Within r²SCAN+rVV10, the PdTi5 (110) surface (P4/mmm) (thickness t = 6.1 Å) is found to have a N(E) within ~0.2 eV of EF of 1.214 states/eV per atom.

Within HSE06, the (100) surface of Mg4Rh3Cu (I4/mmm) (10.9 Å film) is found to have a N(E) within ~0.2 eV of EF of 0.223 states/eV per atom.